First-principles data

Al₈Mo₃ in C2/m, No. 12, vacancy on the Mo sublattice, the Mo 4i position, monoclinic angle 101° | r2SCAN + dilute-defect thermodynamics (remark: not checked against measurements) | effective formation energy at low temperature (stoichiometric crystal) 2.07 eV
β-Ga2O3 (C2/m) with Al on 1.67% of the Ga sites (6.3×10²⁰ cm⁻³), periodic array of neutral dopants, site beside 6 O, at the undoped r2SCAN lattice, site symmetry m | r2SCAN meta-GGA (remark: not checked against measurements; another form is close in energy, and other methods may prefer it) | lattice strain along a if the cell were freed -0.077 % | lattice strain along b if the cell were freed -0.093 % | lattice strain normal to a and b if the cell were freed -0.060 % | linear lattice strain per dopant density -1.21 Å³ | calculated change in the band gap from the dopants' lattice strain alone 0.018 eV
C dangling bond (three Si back bonds) near the interface of SiO₂ with the polar faces of 4H-SiC, 0.8 Å into the 4H-SiC from interface 2, the C face, (000-1), of 4H-SiC against SiO2, total charge 0, reaction: C• + H2 → C-H + H | r2SCAN meta-GGA (remark: one path at one site in one model; the products have a lower arrangement; the same calculation in HSE06 missed its lab check) | reverse barrier 0.14 eV | reaction energy (final less initial state) -0.09 eV
gaseous IrCp(SMe2), name: (cyclopentadienyl)(dimethyl sulfide)iridium | ωB97M-V//ωB97X-D3(BJ) (remark: not checked against measurements; spin-contaminated) | anion vertical detachment energy 0.79 eV
Ta(NtBu)(NEtMe)3 adsorbed on α-cristobalite SiO2(101) with 4.9 single silanols per nm², adsorbed without dissociation, 0.61/nm² | r2SCAN+rVV10 | shortest hydrogen bond (O-H···N, from the surface's H to the acceptor) 1.65 Å | largest change in Ta-N bond length on adsorption 0.080 Å | largest change in C-N bond length on adsorption 0.018 Å
bare Al(111) following fluorine adsorption, 1.2 × 10¹⁴ cm⁻² F added, 0.83 nm^2 surface supercell | r2SCAN+rVV10 | number of broken back bonds in the cell 0.0
the reaction CH3C(O)2CHC(CH3)O* → CH3C(O)2CHC(CH2)O* + H* on Ru(10-15) | harmonic transition-state theory on rev-vdW-DF2 (remark: this method missed its lab check on barriers) | log10 of the forward rate constant in s⁻¹ (200 °C) 11.5 | log10 of the forward rate constant in s⁻¹ (300 °C) 11.7 | log10 of the forward rate constant in s⁻¹ (400 °C) 11.8 | log10 of the backward rate constant in s⁻¹ (300 °C, per site at unit coverages) 5.2
bare (0001) face of beta-Si₃N₄, intact adsorbed AlCl3, surface coverage 0.67 nm⁻² | r2SCAN on r2SCAN+rVV10 geometries (remark: the surface is metastable, as it has a lower form; at best metastable, as a reacted form is lower) | shift of the vacuum level by the adsorbate (relative to the adsorbate-free surface) -0.27 eV
aqueous-phase reaction of OH⁻ with GeH(GeH₃)F-GeH₃ (Ge cluster model) that breaks the Ge-Ge bond, 3 additional explicit water molecules, 1 M etchant, associative mechanism | B3LYP-D4/C-PCM (remark: this method missed its lab check; ωB97M-V's barriers for Ge and SiGe are far above those from measured etch rates) | Gibbs energy rise at 25 °C (between the two points that set ωB97M-V's barrier) 82.5 kJ/mol
GaSb in F-43m, No. 216, interstitial Na at the (110) antiphase boundary, q = +1 | PBEsol on rescaled r2SCAN geometries (VASP) (remark: not checked against measurements) | segregation energy (on the lowest site in the fault, negative if bound) 0.051 eV | segregation energy (on the lowest site near the fault, negative if bound) -0.048 eV
H-covered Si₀.₇₅Ge₀.₂₅(001)-2×1, coherently strained to Si (−1.0% in-plane strain), reaction BH3(g) + H* → BH2* + H2(g) (exchange with a surface group; the two bonds swap partners) at a surface Si atom, periodic surface cell, 2.36 nm² | r2SCAN+rVV10 (remark: one random arrangement of the alloy; other bonds change too) | zero-point correction to the reaction energy (from the separated reactants to the separated products) -0.09 eV
the fourth transition state in the aqueous cleavage of the Si-O bond of SiF3-OB(OH)2 (a cluster model of borosilicate glass) by F⁻, 3 further explicit waters, etchant at 1 mol/L, associative path; at this point: Si-O breaks | B3LYP-D4/C-PCM | Si-O distance (bond to the leaving group) 2.841 Å | magnitude of the imaginary frequency 51 cm-1
MoF₆ on freestanding 1L-WSe₂, adsorbed without dissociation, 0.66/nm² | r2SCAN+rVV10 (remark: the gap nearly closes, so it's sensitive to the cell and method) | deformation energy of the surface 0.00 eV | deformation energy of the adsorbate 0.02 eV | interaction energy of the deformed adsorbate and surface -0.43 eV | nonlocal dispersion term of the adsorption energy -0.23 eV
amorphous indium gallium zinc oxide with an atomic ratio of In:Ga:Zn = 1:1:2, O atom (bonded to 1 In, 1 Ga and 2 Zn; 3.59 Å from the defect) at an O vacancy holding one H (charge -1; as H on metal; the missing O was bonded to 1 In and 2 Zn; nearest metals Zn at 1.9 Å, Zn at 2.3 Å, Zn at 2.9 Å, In at 2.9 Å and Zn at 3.3 Å) | r2SCAN meta-GGA (remark: such values missed their lab check; a learned potential made the glass; it may ionize in a larger cell; metals trap two of the electrons, and in HSE06 such forms are almost never as stable as charge +1; includes a lasting rearrangement of the glass) | quadrupole coupling C_Q of ¹⁷O -2.90 MHz | field-gradient asymmetry η 0.52
slab model of the orthorhombic Pca21 ZrO₂ (011) surface (free-standing, 4 cation layers), polar c axis, 38 Å² surface cell with 3 H₂O adsorbed per face and 1 H⁺ moved from the P+ face to the P− face | r2SCAN+rVV10 (remark: not checked against measurements) | surface stress along the cell's 5.27 Å edge (positive if tensile) -0.65 N/m | surface stress perpendicular to the cell's 5.27 Å edge (positive if tensile) 0.90 N/m | magnitude of the shear surface stress along the cell's 5.27 Å edge 0.14 N/m
the reaction W(CH3)3* → W(CH3)2* + CH3* on Si-terminated tetragonal WSi2(112) | optB88-vdW//rev-vdW-DF2 (remark: this method puts whole depositions too far uphill) | reaction energy (each species adsorbed separately) -1.83 eV
transition state of the gas-phase silylation Ni(CH2CHCH2)Cp + SiH4 → Ni(SiH3)Cp + CH3CHCH2, S = 1 pathway | ωB97X-D3(BJ) | magnitude of the imaginary frequency 1193 cm-1 | Ni-H distance (additional bond between the two reactants) 1.63 Å | Ni-H Mayer bond order (additional bond between the two reactants) 0.34 | total Hirshfeld charge on the first reactant's atoms 0.09 e | net spin population on the first reactant's atoms 1.91
amorphous indium gallium zinc oxide with an atomic ratio of In:Ga:Zn = 2:2:1, O atom (bonded to 2 In and 1 Ga; to 1 In and 2 Ga without the defect; 1.82 Å from the defect) at interstitial H (charge -1; as a hydroxyl; nearest metals Zn at 2.6 Å, In at 2.7 Å, In at 2.8 Å, In at 3.0 Å and Ga at 3.2 Å) | LAK on r2SCAN geometries (remark: such values missed their lab check; a learned potential made the glass; metals trap two of the electrons, and in HSE06 such forms are almost never as stable as charge +1; includes a lasting rearrangement of the glass) | quadrupole coupling C_Q of ¹⁷O -1.80 MHz
CHNH₂_ads → CHNH_ads + H_ads on silicon-terminated NiSi₂(111) | r2SCAN+rVV10//rev-vdW-DF2 (remark: not checked against measurements) | reaction energy (each species adsorbed separately) -0.11 eV
SnO₂ (space group P42/mnm) with 1.04% of the O atoms replaced by F (5.7×10²⁰ cm⁻³), periodic dopants in charge state q = 0, undoped lattice parameters from r2SCAN, w/o SOC | r2SCAN meta-GGA (remark: not checked against measurements) | Fermi level above the conduction band edge (undoped host with as many electrons in rigid bands) 0.899 eV | density of states at the Fermi level (undoped host with as many electrons in rigid bands) 1.2e+21 per eV per cm³
adsorbed Ca atom on the Ca termination of C15 Al₂Ca(100), bulk-truncated surface, most stable termination | RPBE + transition-state theory with r2SCAN vibrations (remark: the same calculation in r2SCAN missed its lab check on pure metals' adatoms; this ideal face wouldn't be stable in equilibrium) | log10 of the defect's own diffusion coefficient in cm²/s at 300 °C (along the slower of two perpendicular surface axes) -7.5 | log10 of the surface mass-transport diffusivity δD in cm³/s at 100 °C (along the slower of two perpendicular surface axes, stoichiometric crystal) -24.8 | log10 of the surface mass-transport diffusivity δD in cm³/s at 300 °C (along the slower of two perpendicular surface axes, stoichiometric crystal) -19.4 | log10 of the surface mass-transport diffusivity δD in cm³/s at 400 °C (along the slower of two perpendicular surface axes, stoichiometric crystal) -17.9
the gas-phase dissociation TiCl4(OMe2)⁺ → TiCl3(OMe2)⁺ + Cl | ωB97M-V//ωB97X-D3(BJ) (remark: not checked against measurements) | dissociation energy at 0 K 0.59 eV
zincblende Ge₀.₅Si₀.₅ in F-43m, No. 216, Ag replacing Ge | r2SCAN meta-GGA | distance from the Ag atom to its nearest neighbour, Si (charge 0) 2.38 Å | displacement of the Ag atom from the lattice site (charge 0) 0.09 Å | distance from the Ag atom to its nearest neighbour, Si (charge -1) 2.36 Å | displacement of the Ag atom from the lattice site (charge -1) 0.05 Å | distance from the Ag atom to its nearest neighbour, Si (charge -2) 2.35 Å | displacement of the Ag atom from the lattice site (charge -2) 0.02 Å
removal of one bromine atom from an isolated SiF₂ClBr molecule to leave SiF₂Cl | PBE0-D3(BJ)//ωB97X-D3(BJ) (remark: not checked against measurements) | bond dissociation energy at 0 K 4.06 eV